TiZrO₄(100) (P-42₁m, tetragonal), 9.5-Å-thick slab
functional: vdW-DF-cx
ionization energy: 7.3 eV

Sc₄In₃N₇ (C2/m, monoclinic), neutral Sc-site vacancy (V_Sc) (site 1 of 2), 42-atom supercell
functional: PBEsol
mean outward displacement of first-shell atoms from the defect site: 0.159 Å
largest atomic shift in the host crystal: 0.175 Å

LiGaAsI (R3m, rhombohedral), Li-site Cd (Cd_Li), with 25% cadmium
functional: PBE
lattice parameter along the a axis: 4.246 Å
average bond length at the dopant site (4 nearest neighbors): 2.848 Å
relative change in volume per atom: 6.212 %

Ti₂CGe MAX phase, Ti-site Sc (Sc_Ti), substitution level 1/16
functional: PET-OMat-S (machine-learned potential)
energy of substitution: 0.4 eV

Mg2SSe (P3m1), (11-20) surface, 10.3 Å film
functional: SCAN
calculated smallest direct gap: 3.511 eV

Mn3Ir (P63/mmc), (0001) surface, 8.0 Å film
functional: PBE
remark: doubtful
density of electronic states g(E) within roughly 0.2 eV on either side of the Fermi level: 1.173 states/eV per atom

Hf₄C₃N (Pm-3m, cubic)
functional: r2SCAN
density of electronic states g(E) within roughly 0.4 eV on either side of the Fermi level: 0.155 states/eV per atom

HgZnSeTe(11-20) (R3m, rhombohedral), 4.3-Å-thick slab
functional: HSE06
calculated smallest direct gap: 2.412 eV